Simulation summary

When an In atom (bonded to 5 O; 3.68 Å from the defect) at an O vacancy (charge +2; the missing O was bonded to 1 Ga and 3 Zn; nearest metals Zn at 1.8 Å, Ga at 2.0 Å, Zn at 2.8 Å, Zn at 2.8 Å and In at 3.5 Å) in amorphous InGaZnO4 of low density (5.24 g/cm³) is calculated with r²SCAN (remark: not checked against measurements; a learned potential made the glass; includes a lasting rearrangement of the glass; without the cell's charged background, about 0.2 eV higher per unit of positive charge; with the core hole its sign may differ), the initial-state contribution to the In 1s binding energy shift from the average over In atoms in the defect-free film is 0.07 eV and the initial-state indium 1s core-electron binding energy minus that of the same atom without the defect is 0.06 eV. When gaseous W(CO)5(CNMe) (CNMe: methyl isocyanide) is calculated with ωB97M-V//PBE0-D3(BJ), the electronic ground-state spin multiplicity is 1. When the Al-terminated RuAl(100) slab with one In atom substituted for Al in its uppermost atomic plane is calculated with r2SCAN+rVV10 on rescaled rev-vdW-DF2 geometries (remark: the same calculation in rev-vdW-DF2 missed its lab check on pure metals), the ΔE for host + InH3(g) → host with In in place of one Al + 3/2 H2(g) + Al(s) is -1.23 eV and the ΔE_seg (this site minus the equivalent site at 5.8 Å depth) is -1.28 eV. When the gas-phase dissociative electron attachment e⁻ + Ni(EtCp)(OH) → Ni(OH) + EtCp⁻ is calculated with PBE0-D3(BJ)//ωB97X-D3(BJ) (remark: not checked against measurements), the minimum energy thermochemically required for the reaction at 0 K is 1.82 eV.